compound; space group; case; theory; remark; result
diamond cubic Si; Fd-3m; interstitial N next to interstitial O, charge -1, Cs symmetry, local vibrational mode: the highest of 5, an asymmetric Si-O-Si stretch; PBEsol at r2SCAN's lattice; -; ω_harm (64-site cell, 1 k-point) 974 1/cm
CoH(PF₃)₂/CoAl(110) with mixed Al/Co termination; -; -; RPBE//rev-vdW-DF2; "the same calculation in rev-vdW-DF2 missed its lab check; some starts fell apart, so it may be short-lived"; E_f (vs. Co(s), HF(g), PH₃(g), H₂(g)) -3.26 eV
amorphous InGaZnO4 of low density (5.24 g/cm³); -; "O atom (of a hydroxyl; neighbours In at 2.22 Å (which has 5 O), In at 2.23 Å (6 O), In at 2.41 Å (3 O); H at 0.972 Å; 0.97 Å from the defect) at interstitial H (charge -1; as a hydroxyl; nearest metals In at 2.5 Å, In at 2.7 Å, Zn at 2.8 Å, In at 2.8 Å and In at 3.1 Å)"; r²SCAN; "not checked against measurements; a learned potential made the glass; metals trap two of the electrons, and in HSE06 such forms are almost never as stable as charge +1; includes a lasting rearrangement of the glass; without the cell's charged background, about 0.2 eV higher per unit of positive charge; with the core hole its sign may differ"; "initial-state O 1s core-level binding energy shift relative to the O average in the defect-free film 0.98 eV; initial-state O 1s core-level binding energy shift relative to the same atom in the defect-free structure 1.18 eV"
amorphous form of Ga₂O₃; -; "Ga atom (with a share of the trapped electrons; neighbours O at 1.93, 1.96 and 2.09 Å; nearest metal Ga at 2.57 Å; 3.83 Å from the defect) at an O vacancy holding one H (charge -1; as H on metal; the missing O was bonded to 3 Ga; nearest metals Ga at 1.8 Å, Ga at 1.9 Å, Ga at 2.4 Å, Ga at 3.3 Å and Ga at 3.6 Å)"; r²SCAN; "such values missed their lab check; a learned potential made the glass; metals trap two of the electrons, and in HSE06 such forms are almost never as stable as charge +1"; "⁷¹Ga NMR quadrupolar coupling parameter C_Q -30.0 MHz; quadrupole asymmetry parameter η 0.56"
zirconium–indium neutral-atom pair in isolation; -; lowest electronic state found; scalar-relativistic r2SCAN; -; "highest occupied molecular orbital energy at a separation of 2.2 Å -3.81 eV; highest occupied molecular orbital energy at a separation of 2.4 Å -3.79 eV; highest occupied molecular orbital energy at a separation of 2.6 Å -3.73 eV"
aqueous half-reaction [Pt(OH)4(H2O)2] + 2 H⁺ + 2 e⁻ ⇌ [Pt(OH)2(H2O)2] + 2 H2O; -; -; ωB97M-V/SMD//B3LYP-D4 with no outer waters; "this method missed its lab check; the method's mean absolute error on like measurements is 0.49 V"; standard redox potential (vs. SHE) 1.05 V
F_O in the Ru(0001)/a-Al₂O₃/Ru(0001) stack; -; 8.2 Å from the electrode's outer plane at interface 1, in the amorphous Al2O3, at a site bonded to 3 Al, 10.5×10¹³ per cm²; r²SCAN; "one site in one model; includes another atom's leaving its site"; "electron transfer to the electrode from the defect (QTAIM/Bader), number of electrons 0.67; Bader charge of the F atom -0.93 e; F–Al bond length, the shortest bond of the F atom 1.84 Å"
hexagonal CSi; No. 186; 4H polytype, in biaxial tension in (0001), equal strains in the plane, free along its normal; r²SCAN; -; "in-plane normal stress in the [2-1-10] direction at the highest stress (tensile positive, compressive negative) 48.7 GPa; normal stress σ acting in the plane at 90° to [2-1-10], at the highest point of the stress-strain curve (σ > 0 in tension) 48.7 GPa; d_min(Si–C) at peak stress (neighbor pairs of the unstrained lattice) 1.87 Å; longest Si-C distance at maximum stress among pairs that are neighbours in the undeformed lattice 2.21 Å"
an N dangling bond (backed by two Si) near the interface of Si2N2O on Si(001); -; 4.6 Å into the amorphous Si2N2O from interface 1, total charge 0, reaction: N• + H2 → N-H + H; RPBE; "one path at one site in one model; not checked against measurements"; reverse barrier 0.30 eV
a-Si₃N₄ with an areal density of 4.3 per nm² for NH₂ and 4.3 per nm² for NH; -; "reaction [CHO2]* + Ru(EtCp)2 → EtCp* + [CHO2]Ru(EtCp) (Ru(EtCp)2 = bis(ethylcyclopentadienyl)ruthenium) at a full inhibitor layer of HCOOH (bound by HCOOH + NH2* → CHO2* + NH3; 4.3 per nm²), 1.16 nm² cell"; optB88-vdW//r2SCAN+rVV10; "not checked against measurements; a higher saddle may lie on the way; from a constrained structure, not a true saddle; its edge-sharing tetrahedra may be unusually reactive; one patch of a glass that a learned potential made; the slab has a lower form"; "TS energy relative to separated reactants 2.87 eV; activation barrier relative to the adsorbed state 4.19 eV"
Al_Si in TiSi₂(111) (C54 phase, Si termination, depth 4.4 Å); -; axes a < b < c; BEEF-vdW on rescaled rev-vdW-DF2 geometries; "the same calculation in rev-vdW-DF2 missed its lab check on pure metals; the clean surface is partly reconstructed"; E_f(Al_Si) with respect to solid Al and Si 0.30 eV
decomposition of surface-bound MoO₂ to surface-bound MoO and oxygen adatom on Mo(321); -; -; optB88-vdW//rev-vdW-DF2; this method puts whole depositions too far uphill; energy change of the surface reaction, each species adsorbed on its own 0.12 eV
cubic intermetallic NiAl; No. 221; S at a vacancy trap on the Ni sublattice; r2SCAN+rVV10 on rescaled r2SCAN geometries; not checked against measurements; "log₁₀(N_vac/N_host) for a trapped S fraction of 0.5 at T = 100 °C -38.0; log₁₀(N_vac/N_host) for a trapped S fraction of 0.5 at T = 400 °C -21.1; log₁₀(N_vac/N_host) for a trapped S fraction of 0.5 at T = 800 °C -13.3"
unsupported (011) nanosheet comprising 6 cationic layers of orthorhombic Pca21-HfO₂; -; polar axis c, bare; HSE06 on r2SCAN+rVV10 geometries; "not checked against measurements; it may have no barrier to the lower form; only metastable; the k-mesh can miss a band edge"; "electron affinity of the P+ face measured from the bulk EC 0.51 eV; electron affinity from the bulk CBM at the negative polar surface 1.91 eV"
bare Co(0001) slab; -; "reaction Ru(tmm)(CO)3 → C7H5O3Ru* + H* (by C-H scission; Ru(tmm)(CO)3 = tricarbonyl(trimethylenemethane)ruthenium) at a full inhibitor layer of (dimethylamino)trimethylsilane (bound by SiMe3(NMe2) → SiC5H14N* + ½ H2; 2.0 per nm²), less one molecule per cell,, 1.47 nm² cell, gas at 10 Pa"; transition-state theory on optB88-vdW//r2SCAN+rVV10; "not checked against measurements; an unconfirmed saddle; no path to this product was searched; with estimated vibrations"; log10 of the reverse rate constant in s⁻¹ at 250 °C 9.1
gaseous Cu(hfac)(SMe2); -; hfac: hexafluoroacetylacetonato; PBE0-D3(BJ); -; "shortest Cu-O distance, centre to ligand 1.959 Å; longest Cu-O bond length, centre to ligand 1.981 Å; Cu-L bond length (L bound through S) 2.129 Å; IAO charge on the central Cu 0.64 e; central-atom Cu charge from Bader charge analysis 0.64 e"
one potassium atom on free-standing graphene with a double vacancy whose 4 edge atoms are replaced by oxygen; -; -; RPBE on r2SCAN+rVV10 geometries; the same calculation in r2SCAN+rVV10 missed its lab check; "depth of the deepest binding site below the free-atom energy (positive if bound) 1.22 eV; ETS − E_free atom for penetration through the sheet 2.21 eV; ΔE at the most stable site, relative to an adatom on the defect-free sheet -0.34 eV; energy change from an adatom on the pristine sheet to the transition state for crossing the sheet 3.09 eV"
oxygen vacancy (V_O) in amorphous gallium zinc oxide with Ga:Zn = 1:1; -; 162-atom sample no. 2; HISS + transition-state theory with r2SCAN prefactors; "a learned potential made the glass; not checked against measurements; corrected for the glass's own relaxation"; "log10 of the defect diffusivity in cm²/s, charge +2, 100 °C -29.9; log10 of the defect diffusivity in cm²/s, charge +2, 200 °C -23.9; log10 of the defect diffusivity in cm²/s, charge +2, 300 °C -20.1; log10 of the defect diffusivity in cm²/s, charge +2, 400 °C -17.4"
the reaction IrF6* + BH2* → IrF5* + BH2F* on Ir(211); -; -; rev-vdW-DF2; "DFT didn't follow the whole path; further bonds break past the saddle"; "Ir-F bond length in the transition state (breaking bond) 1.95 Å; F-B bond length in the transition state (forming bond) 2.39 Å; absolute value of the transition-state imaginary frequency, frozen slab 44 1/cm; net QTAIM charge on the adsorbate in the transition state -0.98 e; ZPE correction to the forward barrier -0.03 eV"
the gas-phase reaction Sc(NEtMe)3 + H2O → Sc(NEtMe)2(OH) + HNEtMe; -; -; ωB97M-V; -; "absolute value of the TS imaginary frequency 137 1/cm; breaking O-H bond length in the transition state 1.049 Å; breaking Sc-N bond length in the transition state 2.116 Å; forming N-H bond length in the transition state 1.640 Å; forming Sc-O bond length in the transition state 2.219 Å"
a regular O atom near the interface of amorphous Al2O3 on amorphous InGa3Zn2O8; -; 2.4 Å into the amorphous InGa3Zn2O8 from interface 1, total charge +1, reaction: O-H → H on another O, sought towards the channel's middle; r²SCAN; "one path at one site in one model; not checked against measurements"; reverse barrier 0.16 eV
α-BeO; -; (Hᵢ–V_O) defect complex, in its lowest form at each charge; r²SCAN; not checked against measurements; "relaxation volume in charge state -3 with the Fermi level at the valence band maximum 15.7 Å3; defect relaxation volume in charge state -3 at EF = E_CBM -8.0 Å3; ∂E^f/∂ε_biax, (001) plane, tensile ε > 0, q = -3, EF = VBM -373 meV/%; lowest slope of formation energy vs. tensile strain among defect orientations, uniaxial stress along [100], charge -3, Fermi level at the valence band maximum -189 meV/%; max. dE_f/dε over orientations (uniaxial stress ∥ [100], tensile ε > 0, q = -3, EF = E_VBM) -74 meV/%"
surface step Al(C₂H₅)₃* + CuI* → Al(C₂H₅)₃I* + Cu* on the aluminum-terminated (001) face of θ-CuAl₂; -; -; optB88-vdW//rev-vdW-DF2; "the same calculation in rev-vdW-DF2 missed its lab check; the surface itself rearranges; further bonds break past the saddle"; E_act vs. separately adsorbed reactants 0.48 eV
formation of adsorbed EtCp and SiCl₂ from adsorbed cyclo[C(CH₂CH₃)(SiCl₂)CHCHCHCH] on nickel-terminated delta-Ni₂Si(100) (axis convention b < a < c); -; -; harmonic transition-state theory on r2SCAN+rVV10//rev-vdW-DF2; the same calculation in rev-vdW-DF2 missed its lab check on barriers; "200 °C forward rate constant, log10(k/s⁻¹) -1.0; 300 °C forward rate constant, log10(k/s⁻¹) 1.8; 400 °C forward rate constant, log10(k/s⁻¹) 3.7; log10 of the backward rate constant in site⁻¹ s⁻¹ at 300 °C and unit coverages -1.6"
dicobalt hexacarbonyl tert-butylacetylene adsorbed on α-quartz SiO2(0001) with 9.7 geminal silanols per nm²; -; coverage 0.70 per nm², intact; r2SCAN+rVV10; -; "adsorbate charge state from Bader charge analysis (net charge, electron gain negative) 0.00 e; E_vac(after adsorption) − E_vac(before adsorption) 0.12 eV"
gas-phase negative ion formation via e⁻ + CFClI → CFI + Cl⁻; -; -; PBE0-D3(BJ)//ωB97X-D3(BJ); not checked against measurements; 0 K thermochemical threshold energy -0.56 eV
addition reaction MoO₂Cl₂ + HCHO → Mo(HCOO)(OH)Cl₂ in the gas phase; -; -; PBE0-D3(BJ)//ωB97X-D3(BJ); not checked against measurements; H(TS) − H(separated reactants) at 298 K for triplet step 1 of 2 232.0 kJ/mol
cubic CoSi₂ (cobalt silicide); No. 225; Ag_Co; r²SCAN; -; "relaxation volume in a 192-site supercell 12.1 Å3; shortest defect–Si distance 2.50 Å; Bader charge on the Ag point-defect atom -0.96 e"
gaseous AlH2⁺; -; singlet, cation of: aluminium dihydride; ωB97X-D3(BJ); -; "distance from the aluminum centre to a ligand hydrogen atom 1.548 Å; H-Al-H bond angle 180 deg"
unsupported MgO(210) film (NaCl structure, Fm-3m, 14 cation layers); -; bare; r2SCAN+rVV10; not checked against measurements; "mean bond length of surface oxygen with 4 cation neighbours 2.06 Å; mean QTAIM charge of surface O with 4 nearest-neighbour cations -1.66 e; mean bond length of surface oxygen with 5 cation neighbours 2.04 Å; mean QTAIM charge of surface O with 5 nearest-neighbour cations -1.66 e"
6-fold site of α-AlF₃(01-12); -; ligand transfer F* + Hacac → acac* + HF, which hands acac to a top Al atom (originally bonded to 6 F), 1.92 nm² cell; HSE06-D3(BJ)//r2SCAN+rVV10; not checked against measurements; "pre-reaction adsorption energy, negative for a bound state -2.22 eV; energy change from the separated reactants to the products as adsorbed, desorption not included -2.15 eV; ΔE_rxn (separated reactants → separated products, lowest-energy surface configuration found) -1.23 eV"
isolated slab with 6 metal-atom layers built from bulk non-polar Pbcn Hf₀.₅Zr₀.₅O₂ in the (001) orientation; -; indexed on a 5.0 × 5.7 × 5.2 Å cell, Hf and Zr in alternate planes, bare; one-shot HSE06 on r2SCAN+rVV10 orbitals and geometries; "not checked against measurements; the k-mesh can miss a band edge"; "mean IE of the two faces 7.61 eV; mean of the top- and bottom-surface EAs 2.38 eV; computed VBM–CBM gap (counting any surface states) 5.23 eV"